Computed values

- ordered Nb3Mo0.25W0.75 (space group I4/mmm), biaxial ε∥ = -1%, (001) plane: GGA-PBEsol electronic density of states near the Fermi level (within about 0.4 eV) 1.064 states/eV per atom, E_strain 3.943 meV/atom, ⟨σ∥⟩ (tension positive) -3.234 GPa
- Cd3Hg3Se5Te (space group C2/m): HSE electronic density of states near the Fermi level (within about 0.4 eV) 0.223 states/eV per atom